- SiO2 on the polar faces of 4H-SiC (model 2), C atom (bonded to 4 Si at 1.85 to 1.89 Å; 0.7 Å into the 4H-SiC from the interface at the C face (000-1) of 4H-SiC) in a stack: HSE (remark: one small model of the interface) ground-state IAO charge of C -1.11 e
- gaseous Co(SiH3), name: (silyl)cobalt: PBE0-D3(BJ)//ωB97X-D3(BJ) (remark: not checked against measurements; the double hybrid and the other functionals disagree) electron affinity (vertical) 0.77 eV
- Re2Al (I4/mmm): RPBE + defect scattering theory (remark: not checked against measurements) off-stoichiometry residual resistivity coefficient per at.% Re excess, for Re atoms occupying Al sites at low defect concentration 21.9 μΩ-cm, off-stoichiometry residual resistivity coefficient per at.% Al excess, for Al atoms occupying Re sites at low defect concentration 36.0 μΩ-cm
- AlI3 (P21/c): rev-vdW-DF2 d_min(Al-I) 2.496 Å
- H_i in a-In-Ga-Zn-O (In:Ga:Zn = 1:1:2), averaged over sites: HISS (remark: a learned potential made the glass; not checked against measurements; leaves out levels buried in the valence band, so may be too shallow; some of its traps are shallow in r2SCAN, and may ionise in a larger cell) filled Kohn-Sham defect level relative to the conduction band minimum (charge -1, as a hydroxyl beside two trapped electrons) -1.24 eV
- amorphous InGaZnO4 (cooled at 270 K/ps), O atom (bonded to 1 In and 2 Ga; 3.30 Å from the defect) at an O vacancy holding two H (charge +2; as one H on metal and a hydroxyl; the missing O was bonded to 2 In and 2 Ga; nearest metals Ga at 1.8 Å, In at 2.0 Å, Ga at 2.4 Å, In at 2.6 Å and In at 3.7 Å): HSE06 on r2SCAN geometries (remark: such values missed their lab check; a learned potential made the glass) ¹⁷O QCC (C_Q) 5.84 MHz
- Ga-N scission by HO2⁻(aq) (no O-O scission in the anion, GaN modeled as the cluster Ga(OH)2(H2O)-NHGa(OH)2(H2O)), 3 added explicit waters, c(etchant) = 1 mol/L, via initial addition of the new group to the metal: PBE0-D3(BJ)/SMD//B3LYP-D4 (remark: this method missed its lab check; the change with temperature is unreliable; the metal has fewer neighbors than in many solids, so may react far more easily than its film; the metal may hold too few waters; ωB97M-V's barriers on metals are below measured ones; forms with a further bridge, which can be much lower, were left out) log10 k (Eyring, per bond, k in s⁻¹, 80 °C, 1 M etchant) 1.3
- bixbyite In2O3 (Ia-3), interstitial O, in its lowest form at each charge: HSE (remark: the supercell may bias an open shell's anisotropy; not checked against measurements) formation energy change ΔE_form at the VBM for defect charge +1 and a -1.5% hydrostatic change in cell volume 159 meV, formation energy change ΔE_form at the VBM for defect charge +1 and a +1.5% hydrostatic change in cell volume -155 meV, formation energy relative to the unstrained crystal at -2% biaxial strain in the (001) plane, most stable orientation, defect charge +1, Fermi energy at the valence band edge 170 meV, formation energy relative to the unstrained crystal at +2% biaxial strain in the (001) plane, most stable orientation, defect charge +1, Fermi energy at the valence band edge -226 meV, formation energy at -1% strain under [110] uniaxial stress relative to the unstrained crystal, charge state +1, energetically most favourable orientation, Fermi level at the valence band maximum 14 meV, formation energy at +1% strain under [110] uniaxial stress relative to the unstrained crystal, charge state +1, energetically most favourable orientation, Fermi level at the valence band maximum -72 meV
- clean Si(001)-(2×1) with one top-layer P neighbour that is not bonded to the reaction site, at the nearest like site, reaction SiH3CH3(g) → SiH2CH3* + H* (dissociative adsorption) at the two atoms of one dimer (bare Si and bare Si), 2.36 nm² surface cell: transition-state theory on rev-vdW-DF2//r2SCAN+rVV10 (remark: r2SCAN+rVV10 missed its lab check on barriers) log10 of the rate constant in s⁻¹ from the adsorbed state at 800 °C 10.3, log10 of the rate constant in s⁻¹ from the adsorbed state at 1000 °C 10.6
- the gas-phase ion-pair formation e⁻ + ZnMe(vinyl) → ZnMe⁺ + C2H3⁻ + e⁻: CCSD(T)//ωB97X-D3(BJ) (remark: not checked against measurements) 0 K thermochemical threshold energy 10.17 eV
- the gas-phase dissociative electron attachment e⁻ + BBr2 → BBr + Br⁻: r2SCAN-D4//ωB97X-D3(BJ) (remark: not checked against measurements) 0 K thermochemical threshold energy -0.10 eV
- the gas-phase reaction CH2CHI → C2H2 + HI: r2SCAN-D4//PBE0-D3(BJ) (remark: the same calculation in ωB97M-V missed its lab check on main-group barriers) ΔH‡(298 K), single step 235.2 kJ mol⁻¹
- aqueous cleavage of the Si-H bond of Si(SiH3)(CH3)(OH)-H (a cluster model of silicon with carbon) by HF2⁻, 3 additional explicit water molecules, 1 M etchant, associative mechanism: ωB97M-V/SMD//B3LYP-D4 (remark: this method missed its lab check) overall free-energy barrier ΔG‡ (25 °C, largest climb from the reactants or any earlier minimum) 60.1 kJ mol⁻¹, log10 k (Eyring, per bond, k in s⁻¹, 25 °C, 1 M etchant) 2.3, log10 of the bimolecular Eyring rate constant per bond (L mol⁻¹ s⁻¹, 25 °C, dilute limit) 2.3
- SiC (F-43m), in tension along [100], other stresses relaxed: r²SCAN effective elastic modulus of the slowest sound wave at tensile strain ε = 30% 22.4 GPa
- surface reaction CCHCHCCHC_ads → CCHCHC_ads + CHC_ads on Rh(111) with an O precoverage of 6.0 × 10¹⁴ atoms/cm², surface cell area 1.01 nm²: optB88-vdW//rev-vdW-DF2 (remark: the same calculation in rev-vdW-DF2 missed its lab check on clean surfaces' barriers) Ea from the adsorbed reactant 1.87 eV, activation barrier for the back reaction starting from separately adsorbed products 0.89 eV, difference in gas-referenced transition-state energy between the covered and clean surfaces (covered − clean) 1.41 eV
- Al/Ni-terminated NiAl(110): AlH(N(CH3)3)* -> AlH* + N(CH3)3*: rev-vdW-DF2 (remark: this method missed its lab check) Ea from the adsorbed reactant 0.64 eV
- Ru(PhEt)(chd) adsorbed on Ru(0001) precovered with 7.5 NH per nm², 1.59 nm² cell, PhEt: ethylbenzene, chd: 1,3-cyclohexadiene: optB88-vdW//rev-vdW-DF2 (remark: the same calculation in rev-vdW-DF2 missed its lab check on clean surfaces) binding energy to the surface (negative if bound) -1.21 eV
- Re substituted at the Ta position in non-crystalline Ta4N5, averaged over sites: r²SCAN (remark: not checked against measurements; a learned potential made the glass; sites were chosen for an easy hop of the host's atom) binding energy with an adjacent tantalum vacancy, positive when binding is favorable -0.33 eV, Em into a neighbouring V_Ta 1.44 eV, relative activation energy for vacancy hopping vs Ta (barrier difference less binding) 0.54 eV
- amorphous In-Ga-Zn-O (In:Ga:Zn = 2:1:1), O atom (bonded to 2 In, 1 Ga and 1 Zn; to 1 In, 1 Ga and 1 Zn without the defect; 3.88 Å from the defect) at interstitial H (charge -1; as H on metal; nearest metals In at 1.8 Å, Ga at 2.4 Å, In at 2.6 Å, In at 3.2 Å and Zn at 3.4 Å): LAK on r2SCAN geometries (remark: such values missed their lab check; a learned potential made the glass; usually not the lowest form at this charge; includes a lasting rearrangement of the glass) ¹⁷O QCC (C_Q) 1.59 MHz
- Te(C6H5O7)(OH)4⁻ (aq), octahedral, singlet, ligand bound by 1 alcohol O and 1 carboxyl O, protonated at carboxyl O; ligand, in any protonation state: citrate: ωB97M-V/SMD//B3LYP-D4 with 12 explicit outer waters total outer-water charge (IAO) -0.09 e
- Au2Pb (Fd-3m), r2SCAN structure: LAK + Boltzmann transport with a constant mean free path (remark: the same calculation in r2SCAN missed its lab check) ordinary low-field Hall coefficient RH at 295 K (negative for electrons) 4.43 ×10⁻¹⁰ m³/C
- the gas-phase ion-pair formation e⁻ + YCp2 → YCp⁺ + Cp⁻ + e⁻: r2SCAN-D4//ωB97X-D3(BJ) (remark: not checked against measurements) 0 K thermochemical threshold energy 7.85 eV
- insertion reaction ZrCl4 + SiCl2 → Zr(SiCl3)Cl3 in the gas phase: collision-limit rate theory on PW6B95-D3(BJ)//ωB97X-D3(BJ) (remark: the same calculation in ωB97M-V missed its lab check on rates; no saddle was found, and the real rate may be far lower; may be far slower at low pressure; the bond is only partly broken in the product) decadic logarithm of an upper limit on the reaction rate constant in cm³ per molecule per second at 100 °C in the high-pressure limit -9.6, decadic logarithm of an upper limit on the reaction rate constant in cm³ per molecule per second at 200 °C in the high-pressure limit -9.8, decadic logarithm of an upper limit on the reaction rate constant in cm³ per molecule per second at 300 °C in the high-pressure limit -10.3, decadic logarithm of an upper limit on the reaction rate constant in cm³ per molecule per second at 400 °C in the high-pressure limit -10.8
- Hf0.5Zr0.5O2:Al,Si (P21/c monoclinic), Al on 6.25% and Si on 3.12% of cation sites, compensating vacancies on 1.56% of O sites, fully relaxed, single Zr15Hf14Al2SiO63 SQS: HSE (remark: not checked against measurements) average high-frequency dielectric constant ε∞ 4.25